atomic Cl adsorbed on Mo(321) precovered with 9.0 Cl per nm², 1.11 nm² cell by rev-vdW-DF2 (remark: the layer rearranges into a higher form than its reference, and a lower one may exist) => shortest bond from adsorbate Cl to surface Mo 2.41 Å